- Cu₂MgO₄ in I4₁/amd, spin-restricted: r²SCAN+U formation energy -1.23 eV/atom
- GaAsSe in R3̄m: r²SCAN with spin-orbit coupling E_inv (r2SCAN, negative for inverted bands) 0.59 eV
- MgMnTeO₆ in P312: HSE theoretical smallest direct band-gap energy Eg,dir 4.26 eV, theoretical E_gap with SO coupling 4.00 eV, calculated density 5.20 g/cc, E_hull (compound itself excluded from the hull) -22 meV atom⁻¹
- BeGa₂S₄ in I4̄: HSE theoretical smallest direct band-gap energy Eg,dir 3.92 eV